Simulation summary

We ran HSE12s on a (100) film of ZrAu2 (about 7 Å thick) and found that its D(E) averaged from about 0.2 eV below to about 0.2 eV above E_F is 0.574 states/eV per atom.